LuMnNO (space group P4/mmm) was studied in r2SCAN+rVV10 (remark: not the ground state), where its calculated band-gap energy equals 0.00 eV.
Within LDA (VWN), TaRuPtCu (space group Pmmm, No. 47) is found to have a calculated band-gap energy of 0.00 eV.